Calculated properties

r2SCAN+rVV10 predicts that the reaction In-O + NH3 → In-NH2 + H-O of one molecule with one In-O bond in In2O3 (amorphous) (at one 2.21 Å bond picked for a low transition state, with the attacked In bonded to 5 O, and the leaving O to 4 In at angles of 86°, 94° and 146° to the bond, with the molecule beside it, before it reacts) (remark: a learned potential made the glass; other bonds change too) has a Bader charge on In at the site of attack of 1.88 e, a q_Bader(leaving O) of -1.29 e, a q_Bader(N of the molecule) of -1.38 e and a Bader charge on the transferred H atom of 0.49 e.